Computed values

Q: What does r²SCAN+SOC give for Cu2CaGe2 in I4/mmm, tetragonal (remark: The undoped crystal's own electrons and holes change the coefficient by 10 μV/K or more up to 10²¹ per cm³ at 300 K, up to 10²¹ at 600 K and up to 10²¹ at 900 K, and the second set's often at heavier doping and lower temperature too. Those values hang on the overlap, and on giving electrons and holes the same relaxation time. r2SCAN can close a real gap)?
A: The undoped a-axis Seebeck coefficient at 300 K is 0 μV/K, the undoped a-axis Seebeck coefficient at 600 K is 0 μV/K, the undoped a-axis Seebeck coefficient at 900 K is 0 μV/K, the Seebeck coefficient Sc of the undoped material at 300 K is 4 μV/K, the Seebeck coefficient Sc of the undoped material at 600 K is 8 μV/K and the Seebeck coefficient Sc of the undoped material at 900 K is 11 μV/K.

Task: estimate the r²SCAN+SOC result for Cu2BeSiSe4 in I-42m (remark: The undoped crystal's own electrons and holes change the coefficient by 10 μV/K or more up to 10¹⁸ per cm³ at 900 K, and the second set's often at heavier doping and lower temperature too. Those values hang on the gap, and on giving electrons and holes the same relaxation time. r2SCAN usually makes a gap too narrow. HSE06 gives these bands a gap of 1.63 eV).
Answer: undoped a-axis Seebeck coefficient at 600 K -399 μV/K, undoped a-axis Seebeck coefficient at 900 K -294 μV/K, Seebeck coefficient Sc of the undoped material at 600 K 59 μV/K and Seebeck coefficient Sc of the undoped material at 900 K 81 μV/K